Simulation summary

Y3Si5 contact on Si(110), with N segregated at the interface
functional: r2SCAN with HSE06 band edges
remark: this method failed its lab check
Schottky barrier to the conduction band: 0.40 eV
Schottky barrier to the valence band: 0.72 eV

ScAg4 on GaN(0001)
functional: r2SCAN with HSE06 band edges
remark: this method failed its lab check
Schottky barrier to the conduction band: 0.44 eV
Schottky barrier to the valence band: 2.72 eV

Amm2 BaTiO3(010) contacted by Pnnm Pd2B(010)
functional: r2SCAN+rVV10 with HSE06 band edges
remark: this method failed a lab check: a barrier's change between two metals on one substrate
Schottky barrier to the conduction band: 0.15 eV
Schottky barrier to the valence band: 3.36 eV

ZrRh3 contact on β-Ga2O3(100)
functional: r2SCAN with HSE06 band edges
remark: this method failed its lab check
Schottky barrier to the conduction band: 0.24 eV
Schottky barrier to the valence band: 3.94 eV

PdPb2 on SiGe(001)
functional: r2SCAN with HSE06 band edges
remark: this method failed its lab check
Schottky barrier to the conduction band: 0.76 eV
Schottky barrier to the valence band: 0.27 eV

Pm-3m YbHg(111) on P-3m1 BaMg2P2(0001)
functional: r2SCAN+rVV10 with HSE06 band edges
remark: this method failed a lab check: a barrier's change between two metals on one substrate
Schottky barrier to the conduction band: 0.30 eV
Schottky barrier to the valence band: 1.46 eV

LaSi2 contact on AlN(000-1)
functional: r2SCAN with HSE06 band edges
remark: this method failed its lab check
Schottky barrier to the conduction band: 3.14 eV
Schottky barrier to the valence band: 2.47 eV

TaB2 contact on Si(110)
functional: r2SCAN with HSE06 band edges
remark: this method failed its lab check
Schottky barrier to the conduction band: 0.52 eV
Schottky barrier to the valence band: 0.60 eV